Task: estimate the r²SCAN+SOC result for AgPtO<sub>2</sub> (space group C2/m).
Answer: spin splitting of the valence band 0.00 meV, VB spin-splitting coefficient α 0.00 eV Å, spin-splitting energy ΔE (CB) 0.00 meV and CB spin-splitting coefficient α 0.00 eV Å

Task: estimate the r²SCAN+SOC result for β-LiZnPO<sub>4</sub>·H<sub>2</sub>O.
Answer: spin splitting of the valence band 2 meV and spin-splitting energy ΔE (CB) 0.00 meV

Q: What does r²SCAN+SOC give for C<sub>8</sub>H<sub>8</sub>FNO (space group Cc)?
A: The spin splitting of the valence band is 0.00 meV and the spin-splitting energy ΔE (CB) is 0.00 meV.

Task: estimate the r²SCAN+SOC result for PbO (space group Imm2).
Answer: spin splitting of the valence band 60 meV, spin-splitting energy ΔE (CB) 19 meV and CB spin-splitting coefficient α 0.51 eV Å